Task: estimate the DFT-r2SCAN result for Ce2Ni2Zn (space group Immm, No. 71).
Answer: 3d-projected electron count per Zn site in the occupied bands 9.9 and normalized first moment of the occupied Zn 3d projected density of states about EF -7.20 eV

Q: What does DFT-r2SCAN give for Ga8Ni3Pt2 (space group Cmmm, No. 65)?
A: The N(EF) including spin-orbit coupling is 0.37 per eV per atom.

Q: What does DFT-r2SCAN give for Ca2Ga3SiZn4 (space group P-4m2, No. 115)?
A: The 3d-projected local density of states at the Fermi level per eV per calcium atom is 0.29, the 3d-projected local density of states at the Fermi level per eV per zinc atom is 0.016, the 4s-projected local density of states at the Fermi level per eV per gallium atom is 0.054, the 4p-projected local density of states at the Fermi level per eV per gallium atom is 0.54 and the 3p-projected local density of states at the Fermi level per eV per silicon atom is 0.33.

Task: estimate the DFT-r2SCAN result for B6Ta2V3 (space group Cmmm, No. 65).
Answer: elastic constant C11 641 GPa, elastic constant C12 110 GPa, elastic constant C13 149 GPa, elastic constant C22 626 GPa, elastic constant C23 171 GPa and elastic constant C33 500 GPa

Task: estimate the DFT-r2SCAN result for Ba2NiPt3Sb4 (space group P-4m2, No. 115).
Answer: imaginary dielectric function ε2 (interband only) at 3 eV 8.5 and imaginary dielectric function ε2 (interband only) at 5 eV 8.0

Task: estimate the DFT-r2SCAN result for La5Pt3Cu2Al15 (space group I4mm).
Answer: ρλ along the worst axis 37.3 ×10⁻¹⁶ Ω m²

Task: estimate the DFT-r2SCAN result for SrCd3Ti4O12 (space group Im-3).
Answer: electron effective mass mn* (density of states) 1.6 m0, effective density of states for electrons at T = 300 K 5.3e+19 per cm³, spacing of the two lowest CBs 0.00 eV, valence-band hole effective mass 2.2 m0, density of states effective mass of holes 3.8 m0 and hole effective density of states (Nv) at 300 K 1.9e+20 per cm³

Q: What does DFT-r2SCAN give for MgSrZn2 (space group Pnma, No. 62)?
A: The main component Vzz of the EFG tensor at Sr is -0.78 ×10²¹ V/m², the strontium electric field gradient (EFG) asymmetry parameter is 0.87, the magnitude of e²qQ/h at the Sr site is 5.72 MHz, the max. NQR freq. (Sr) is 0.892 MHz, the main component Vzz of the EFG tensor at Mg is 0.96 ×10²¹ V/m² and the magnesium electric field gradient (EFG) asymmetry parameter is 0.64.

Task: estimate the DFT-r2SCAN result for Pd3V (space group Pmmn, No. 59).
Answer: formation enthalpy -0.28 eV/atom

Task: estimate the DFT-r2SCAN result for Ca3In3NiSi2 (space group P-62m, No. 189).
Answer: mean atomic volume 21.9 A^3/atom

Task: estimate the DFT-r2SCAN result for Sr3ZnTc2O9 (space group P-3m1).
Answer: magnitude of e²qQ/h at the Tc site 14.0 MHz and max. NQR freq. (Tc) 2.32 MHz

Q: What does r²SCAN+rVV10 give for AgLaS3Sr (space group P21/m, No. 11)?
A: The main component Vzz of the EFG tensor at La is 6.63 ×10²¹ V/m², the lanthanum electric field gradient (EFG) asymmetry parameter is 0.80, the magnitude of e²qQ/h at the La site is 33.0 MHz and the max. NQR freq. (La) is 6.59 MHz.